First-principles data

When the reaction GeCl4(g) + H* → GeCl3* + HCl(g) (exchange with a surface group; the two bonds swap partners) at a surface Si atom on H-covered Si(111) (1.15 nm² cell) is calculated with transition-state theory on rev-vdW-DF2//r2SCAN+rVV10 (remark: not checked against measurements), the log10[k(800 °C)/s⁻¹], starting from the adsorbed state is 4.2.